Crystal; Space group; System; Method; Remark; Result
indium(I) sulfide; #164; -; r2SCAN+rVV10; -; net moment 0.00 μB per atom
FeMnLiF6; #150; -; r2SCAN+U; -; theoretical band gap 2.08 eV
Cd4ZnTe5; I-4; -; r2SCAN+rVV10; -; "density 5.77 g/cm³; energy above competing phases 3 meV/atom; cohesive energy 2.47 eV/atom"
BiZr5; #12; -; r²SCAN; -; "density 7.87 g/cm³; cohesive energy 5.24 eV/atom; states at Fermi level 1.241 per eV per atom"
PtAgAsS2; #36; -; HSE; -; theoretical least direct gap 1.14 eV
ZnCd2Se2S; #44; (010) surface plane; r2SCAN+rVV10; -; surface energy 0.50 J/m²
VMg4O5; #87; -; Boltzmann equation in r2SCAN+U; -; "share of the lattice thermal conductivity that is tunnelling between modes at 300 K by the Boltzmann equation in r2SCAN+U 1.61 %; mean width of the phonons, as a share of their frequency, in r2SCAN+U at 300 K 0.7 %"
K2MgGeTe4; I-42m; -; HSE; -; theoretical least direct gap 1.43 eV
Pt3Sr3Si; #59; -; r²SCAN; -; volume 26.4 Å³ per atom
MgPd3As; Pnma; -; r2SCAN+rVV10; -; "density 8.62 g/cm³; energy above competing phases 130 meV/atom; cohesive energy 4.08 eV/atom; states at Fermi level 0.36 per eV per atom"
In2SiTe; #122; (101) surface plane; r2SCAN+rVV10; may be polar; surface energy 0.74 J/m²
chalcopyrite copper aluminum diselenide; #122; -; AMSET without the carriers' screening of phonons (r2SCAN's bands fitted to HSE06's, with spin-orbit coupling); -; "mobility of holes at 600 K by AMSET 19 cm²/(V s); peak power factor with holes at 600 K by AMSET 19.1 μW/(cm K²); Seebeck coefficient with 10¹⁹ holes per cm³ at 600 K by AMSET 436 μV/K; peak figure of merit with holes at 600 K for an assumed lattice 0.60; mobility of holes at 600 K by AMSET along the second-best axis 18 cm²/(V s); rate at which polar phonons scatter holes in the pure crystal at 600 K 92.4 per ps"